Simulation summary

Formula; Space group; Case; Functional; Result
orthorhombic Pd2Ni3GeSi3; Amm2, No. 38; -; r²SCAN; mean atomic volume 12.9 Å³/atom
Hf3ZrPd4Ge4; Cm; +1% uniaxial strain along [100]; r²SCAN; "lattice parameter along the a axis 15.36 Å; b-axis length 4.262 Å; c 7.409 Å; mass density 10.55 g/cm³; average distance from each atom to its closest neighbor 2.611 Å; shortest Hf–X distance (X in the first shell) 2.714 Å"